Computed values

Compound	Space group	Case	experimental value	Functional	Remark	Work function [eV]
CoSn2	#140	(101) face, 6.2 Å film	-	DFT-PBE	-	4.23
HfNBr	-	Va_Br[0] center in a sheet, 24-atom cell	-	PW91	doubtful	3.87
NiCuO4	Imma	(110) surface, 7.9 Å film	-	DFT-PBEsol	-	6.71
Ti3TaNi2Al6	#10	(100) face, 20.2 Å film	-	DFT-PBEsol	-	4.79
hcp Ni	#194	(0001) face, 10.2 Å film	Ni (Fm-3m): work function 5 eV (approximate, surface before oxidation)	DFT (LDA)	-	5.50
TaWO4	Cmmm	(100) surface, 3.5 Å film	-	DFT-PBEsol	-	6.08
SrBiS2F	-	As_S center (4-fold site) in a sheet, 25% As	-	rev-vdW-DF2	doubtful	5.40
CuSn4	#68	(110) face, 11.1 Å film	-	DFT-r2SCAN	-	4.25
B20 PtAl	-	(001) face, 9.8 Å film	-	DFT (LDA)	-	4.78
CoPdGeSi	#99	(110) face, 9.3 Å film	-	DFT (LDA)	-	5.04
B20 NiSi	P213	(001) surface, 8.9 Å film	NiSi (Pnma): work function 4.7 eV	DFT (LDA)	-	4.97
L1₁-ordered PtCu	-	(10-10) face, 4.7 Å film	-	DFT-PBE	-	5.27
CuPt-type Ga2AsSb	-	(11-20) face, 6.3 Å film	-	DFT-PBEsol	-	4.81
Ni2Cu2Al3	#12	(001) face, 11.7 Å film	-	DFT-PBE	-	4.37
AuAg	-	(11-20) thin film, about 9 Å thick ({110} on the underlying cubic axes), with Hg for the outermost Ag	-	DFT-PBEsol	-	4.58
hcp Ru	P63/mmc	(10-10) surface, 18.8 Å film	work function 4.6 eV (single crystal, (10-10) face, recommended from several methods)	DFT-PBE	-	4.78
InBi	-	(100) thin film, about 10 Å thick, with As for the outermost Bi	-	DFT-PBE	-	4.24
Fe3Ni2	Immm	(001) surface, 6.6 Å film	-	DFT-PBE	-	4.49
TaNb2CN2	#71	(001) face, 18.9 Å film	-	rev-vdW-DF2	-	3.82
OsRuB4	#25	(110) face, 7.3 Å film	-	DFT-PBE	-	5.36
Ta2GaC MAX phase	P63/mmc	(10-10) surface, 5.4 Å film	-	DFT-PBEsol	-	4.43
Ni2GeSi	P21/m	(001) surface, 11.5 Å film	-	DFT (LDA)	-	4.55
VMoN2	#187	(11-20) face, 8.5 Å film	-	DFT-PBE	-	4.29
Au3Bi	Pmmn	(100) surface, 9.3 Å film	-	PBE+D4	-	4.62